According to transition-state theory on optB88-vdW//r2SCAN+rVV10 (no better than guessing on published processes), the initial uptake of Mo(CO)6 after the inhibitor ethanol (100 Pa; a full layer wherever it stays) on bare Mo(110) versus amorphous Si3N4 with 4.3 NH2 and 4.3 NH per nm² (at 10 Pa precursor) (remark: r2SCAN+rVV10 missed its lab check on sticking probabilities; first steps on ideal surfaces, not a film's selectivity; one patch of a glass that a learned potential made; the slab has a lower form; this approach missed its lab check on selectivity; uptake on Mo(110) is rough; uptake on Si3N4 is rough) has a lg of the substrate-to-substrate uptake rate ratio, Mo(110) divided by Si3N4, T = 150 °C of -15.3, a lg of the substrate-to-substrate uptake rate ratio, Mo(110) divided by Si3N4, T = 250 °C of -12.9 and a lg of the substrate-to-substrate uptake rate ratio, Mo(110) divided by Si3N4, T = 350 °C of -11.3.